AlCl3 adsorbed on bare monoclinic WO3(001) (coverage 0.92 per nm², intact) was studied in ωB97M-V//r2SCAN+rVV10 (remark: not checked against measurements; counts from the monomer, though the vapour can be largely dimers), where its E_slab+ads − E_slab − E_ads,free equals -2.04 eV. Within PBE0-D3(BJ)//ωB97X-D3(BJ), the gas-phase ion-pair formation e⁻ + GeCl3(Me-amd) → GeCl3⁻ + Me-amd⁺ (rearranged) + e⁻ (Me-amd: N,N'-dimethylacetamidinato) (remark: not checked against measurements) is found to have a thermochemical onset at 0 K of 7.68 eV. TaF5 on hydroxylated anatase TiO2(001) with 4.7 terminal OH per nm² (molecular adsorbate, areal density 0.78 nm⁻²) was studied in r2SCAN+rVV10 (remark: partly dissociated, with a bond stretched by over 18%; the real surface's reconstruction is left out; a bond of the surface opens), where its shortest F(adsorbate)-Ti(surface) bond length equals 2.07 angstrom, its shortest Ta(adsorbate)-O(surface) bond length equals 1.82 angstrom, its smallest H-acceptor separation among surface-donated O-H···F hydrogen bonds equals 2.13 angstrom and its largest Δr(Ta–F) upon adsorption equals 0.339 angstrom. Within PBEsol + dilute-defect thermodynamics, LaSi2 in I41/amd (0.2 at.% excess Si) (remark: the same calculation in r2SCAN missed its lab check on diffusion in compounds) is found to have an in-plane (⟂ c) effective diffusion activation energy at 300 °C, Si vacancy mechanism, including formation and migration terms of 1.73 eV and a Q_eff ⊥ c (300 °C, La antisite-vacancy pair, formation + migration) of 8.77 eV. An In atom (bonded to 5 O; 3.92 Å from the defect) at interstitial H (charge +1; as a hydroxyl; nearest metals In at 2.5 Å, In at 2.6 Å, In at 2.9 Å, In at 3.1 Å and In at 3.3 Å) in amorphous In2O3 was studied in HSE06 on r2SCAN geometries (remark: such values missed their lab check, which had only other elements; a learned potential made the glass; the structure isn't a minimum in HSE06; the sign means little, as η is near 1), where its ¹¹⁵In C_Q equals 204 MHz. Within scalar-relativistic r2SCAN, an isolated pair of neutral S and Hg atoms (lowest electronic state found, spin-unrestricted) is found to have a net number of unpaired spins at a separation of 0.3 Å of 0.00, a net number of unpaired spins at a separation of 0.35 Å of 0.00, a net number of unpaired spins at a separation of 0.4 Å of 0.00, a net number of unpaired spins at a separation of 0.45 Å of 0.00, a net number of unpaired spins at a separation of 0.5 Å of 0.00 and a net number of unpaired spins at a separation of 0.8 Å of 0.00. Ti(HF)NF3 adsorbed on N/Ti-terminated TiN(100) was studied in rev-vdW-DF2 (remark: some starts fell apart, so it may be short-lived), where its titanium–nitrogen bond length in the adsorbate equals 1.74 angstrom. A substitutional N impurity at the O site in InGaZnO4 in #10 (Ga and Zn ordered in rows, charge +4, C1 symmetry, local vibrational mode: the highest of 3 found about its light atoms) was studied in r²SCAN (remark: further local modes may be missing), where its fraction of the mode's kinetic energy localized on the defect's N atom equals 0.61, its fraction of the mode's kinetic energy on one O atom 1.35 Å from the defect N atom equals 0.29 and its fraction of the mode's kinetic energy on one O atom 1.38 Å from the defect N atom equals 0.09. Within transition-state theory on r2SCAN+rVV10, the reaction N-H* + Ru(chd)(CO)3 → N-Ru(CO)3(chd·H)* (Ru(chd)(CO)3 = tricarbonyl(1,3-cyclohexadiene)ruthenium) on a-Si3N4 surface bearing 4.3 NH2 groups and 4.3 NH groups per nm² (1.16 nm² surface unit cell, gas-phase pressure of 10 Pa) (remark: this method missed its lab check on sticking probabilities; a lower path may exist; its edge-sharing tetrahedra may be unusually reactive; one patch of a glass that a learned potential made; the product can fall back, so it assumes a further step that takes 1 s; the slab has a lower form; with estimated vibrations) is found to have a log₁₀ of the net reaction rate per surface site (s⁻¹) at 150 °C, side reactions ignored of -20.3, a log₁₀ of the net reaction rate per surface site (s⁻¹) at 250 °C, side reactions ignored of -19.0, a log₁₀ of the net reaction rate per surface site (s⁻¹) at 350 °C, side reactions ignored of -18.2 and a log₁₀ of the net reaction rate per surface site (s⁻¹) at 450 °C, side reactions ignored of -17.5. A complex of a substitutional Si impurity at the Ga site and a missing Ga atom in wurtzite GaN (charge +1, spin 3/2, about C1 symmetry, nucleus: N with 3 Ga at 1.93 to 1.94 Å, with the most spin) was studied in r2SCAN on HSE06 geometries (remark: a state with opposed spins is lower; the ground state is unsure), where its e²Qq/h (¹⁴N) equals 4.10 MHz and its local spin population from Voronoi analysis equals 0.836 electrons. Within r2SCAN+rVV10, Pca21-phase ZrO2 doped with 6.25% La and 6.25% Y (cation-site basis) and containing 3.12% compensating O vacancies (O-site basis) (stress-free, Zr28La2Y2O62 SQS supercell, one configuration) (remark: not checked against measurements; the polar phase is strongly distorted) is found to have a mean electronic dielectric constant of 4.90. Within GGA-PBEsol, B in an interstitial position in rutile SnO2 (lowest-energy state along the hop path) (remark: not checked against measurements) is found to have a lowest principal value of the defect elastic dipole, q = +3, Fermi energy at the valence-band maximum (expansion positive) of 3.2 eV, an intermediate principal value of the elastic dipole tensor (positive = expansive) for charge state +3, Fermi level at the VBM of 3.2 eV and a largest elastic dipole eigenvalue at charge +3, Fermi energy at the valence-band maximum (positive if the lattice expands) of 9.4 eV.